Task: estimate the hybrid DFT (HSE06) result for C_O with added H near the a-HfO2/a-InGaZn4O7 interface (d_int = 3.7 Å (in a-InGaZn4O7, from interface #1)) (remark: one site in one model; one charge is only metastable; the glass itself may hold the carrier; the passivant doesn't stay bonded at the defect; includes a wider rearrangement of the stack; an unsure charge correction; this method missed its lab check).
Answer: E(+7/+5) − E_V, with E_V of amorphous InGaZn4O7 -0.38 eV and E(+5/+3) − E_V, with E_V of amorphous InGaZn4O7 3.32 eV